Computed values

With r2SCAN, we obtain for monoclinic AlRh (space group C2/m) (on the lattice of AlCu) a mean nearest-neighbour distance of 2.434 Å and a d_avg (Rh site to first-shell neighbours) of 2.580 Å.

Calculations on CoPt4 (space group I4/mmm) (+1.6% biaxial strain in the (001) plane) with vdW-DF-cx yield a magnetic moment per atom of 0.52 Bohr magnetons per atom.

Calculations on Ba3Nb2O8 (space group R-3m) (on the lattice of Sr3Nb2O8) with r2SCAN yield a directionally averaged hole effective mass (harmonic mean) of 1.281 m_0.

With BEEF-vdW, we obtain for orthorhombic MgZr4N5 (space group Immm) a calculated bandgap of 0.00 eV.

Calculations on cubic MnPd2Li (space group Fm-3m) with TM yield a DOS within ~0.2 eV of EF of 0.263 states/eV per atom, an average Fermi velocity of 7.292 10⁵ m/s, a spin polarisation near the Fermi level of -4.99 % and a maximum site-projected spin moment of 3.902 μ_B.

With HISS, we obtain for TiRhCuSn (space group F-43m) (remark: doubtful: the gap is so narrow that the bands may be inverted) an electron effective mass of 1.09 m_0.

Calculations on MgZn7Te8 (space group I-42m) with r2SCAN yield a directionally averaged hole effective mass (harmonic mean) of 0.251 m_0.

With MS2, we obtain for a sheet of ZrS2 (on the lattice of SnS2) a VBM depth below vacuum of 6.73 eV.

Calculations on cubic ScCo2Sn (space group Pm-3m) with PBEsol yield a ρ of 7.994 g/cm³, a mean nearest-neighbour distance of 2.655 Å and an a-axis length of 6.161 Å.

Calculations on monoclinic zirconium(IV) oxide with PBEsol yield an electron effective mass of 1.41 m_0.

With PBEsol+DMFT, we obtain for CrAu2Ni (space group I-4m2) a highest long-lived on-site d-electron moment in the paramagnetic (PM) phase of 4.133 μ_B and a largest instantaneous d-shell magnetic moment of 4.251 μ_B.

Calculations on monoclinic Sn3TiSSe7 (space group Cm) with r2SCAN+rVV10 yield a ΔEf of -0.65 eV atom⁻¹.

With LAK, we obtain for rhombohedral Zr2IrRh3 (space group R-3m) a calculated bandgap of 0.00 eV.

With r2SCAN, we obtain for CsPH (space group P1) a directionally averaged hole effective mass (harmonic mean) of 2.738 m_0, a Voigt–Reuss–Hill shear modulus of 3.02 GPa, an E_Hill of 8.24 GPa, a Poisson's ratio (Voigt–Reuss–Hill average) of 0.366 and a polycrystalline P-wave velocity of 2.260 km s⁻¹.

With PBEsol, we obtain for PbNb6O16 (space group Amm2) (remark: without LO-TO splitting) a top zone-centre optical mode of 855 cm-1.

Calculations on trigonal NaLiTa2S4 (space group P-3m1) with r2SCAN yield an electron effective mass of 0.53 m_0.

Calculations on tetragonal ordered Mo0.5W0.5Si2 (space group P4/nmm) (+1% biaxial strain in the (001) plane) with TM yield a DOS within ~0.4 eV of EF of 0.107 states/eV per atom, an elastic strain energy of 4.231 meV atom⁻¹ and a half-trace of the in-plane stress tensor (compression negative) of 5.138 GPa.

With rSCAN, we obtain for MnPdSeS3 (space group Cm) (+1.6% uniaxial strain along [010], other dimensions held) a magnetic moment per atom of 0.49 Bohr magnetons per atom.

With HSE06, we obtain for Pt2Al (space group P63/mmc) (remark: without LO-TO splitting) a top zone-centre optical mode of 328 cm-1.

With PBEsol, we obtain for tetragonal ordered Mg0.5Zn0.5Se (space group P4/mmm) a lowest optical phonon frequency at Γ (imaginary shown as negative) of 42.26 cm-1.

Calculations on rhombohedral NaAlS2 (space group R-3m) (on the lattice of AgAlS2) with HSE06 yield a calculated bandgap of 2.63 eV.

Calculations on monoclinic HfZrB (space group C2/m) with r2SCAN (remark: doubtful) yield a ΔE vs. P2/m order of -1.333 meV atom⁻¹.

With PBEsol, we obtain for rhombohedral LaCaPS (space group R-3m) a directionally averaged hole effective mass (harmonic mean) of 1.035 m_0, a Voigt–Reuss–Hill shear modulus of 17.56 GPa, an E_Hill of 47.93 GPa, an elastic stiffness constant C11 of 86.20 GPa and an elastic stiffness constant C12 of 65.28 GPa.

With PBEsol, we obtain for Ga4SiC4 (space group P63mc) an average volume per atom of 11.8 Å³ per atom.

Calculations on MnRu2Co (space group I4/mmm) with r2SCAN (remark: not the ground state) yield a DOS within ~0.2 eV of EF of 1.165 states/eV per atom, an average Fermi velocity of 3.626 10⁵ m/s, a spin polarisation near the Fermi level of 13.48 % and a maximum site-projected spin moment of 2.905 μ_B.

Calculations on trigonal InAlWS6 (space group P-31c) with PBEsol yield a DOS within ~0.4 eV of EF of 0.317 states/eV per atom.

With HSEsol, we obtain for MoIrNi (space group P21/m) (-1% biaxial strain in the (001) plane) a DOS within ~0.2 eV of EF of 0.525 states/eV per atom, an elastic strain energy of 3.978 meV atom⁻¹ and a half-trace of the in-plane stress tensor (compression negative) of -4.744 GPa.

Calculations on Mg3Be2Se2Te3 (space group Imm2) with MACE-MPA-0 (machine-learned potential) yield a lowest optical phonon frequency at Γ (imaginary shown as negative) of 26.71 cm-1.

Calculations on trigonal Nb4W2Mo3 (space group P-3m1) with PBEsol (remark: doubtful) yield a DOS within ~0.2 eV of EF of 0.554 states/eV per atom.

With r2SCAN, we obtain for Ba3Mg6Pt3Ag2Au (space group Fmm2) an a-axis length of 6.283 Å, a unit cell dimension b of 18.90 Å, a c of 12.29 Å, a ρ of 7.079 g/cm³, a mean nearest-neighbour distance of 2.863 Å and a smallest first-neighbour distance of gold of 2.810 Å.

Calculations on Co5GaAl4 (space group P4/mmm) with PET-OMat-S (machine-learned potential) yield a Voigt–Reuss–Hill shear modulus of 92.40 GPa, an E_Hill of 235.7 GPa, an elastic stiffness constant C11 of 246.0 GPa, an elastic stiffness constant C12 of 139.4 GPa, an elastic stiffness constant C13 of 138.8 GPa and an elastic stiffness constant C33 of 247.6 GPa.

With r2SCAN+D3(BJ)-ATM, we obtain for monoclinic Cu2SiS3 (+1.8% shear strain between [100] and [010]) an electron effective mass of 0.28 m_0.